{"compound": "Ta6Ru5Pt", "space_group": "No. 71", "method": "DFT (r2SCAN)", "PDOS(EF) of tantalum 5d orbitals per eV per atom of Ta": 0.90, "PDOS(EF) of ruthenium 4d orbitals per eV per atom of Ru": 0.61, "PDOS(EF) of platinum 5d orbitals per eV per atom of Pt": 0.28}
{"compound": "BeAs2", "space_group": "No. 14", "method": "DFT (r2SCAN)", "electron effective mass [m_e]": 0.45}
{"compound": "TiTaRh2", "space_group": "No. 123", "method": "DFT (r2SCAN)", "unscreened free-carrier plasma energy ħω_p [eV]": 4.49, "smallest principal Drude plasma energy ħω_p [eV]": 3.04, "energy of the lowest-lying plasmon [eV]": 9.73, "solar absorptance at zero transmittance [%]": 40, "T_vis of a 10 nm film [%]": 18, "bandwidth of hyperbolic dispersion [eV]": 0.00}
{"compound": "Hf2ZrZnN", "space_group": "No. 63", "method": "DFT (r2SCAN)", "Vzz(Hf) [×10²¹ V/m²]": 11.3, "η of the EFG at Hf": 0.05, "unsigned quadrupole coupling constant (QCC) of Hf [MHz]": 924, "highest-frequency Hf NQR line [MHz]": 198, "Vzz(Zr) [×10²¹ V/m²]": 10.4, "η of the EFG at Zr": 0.05}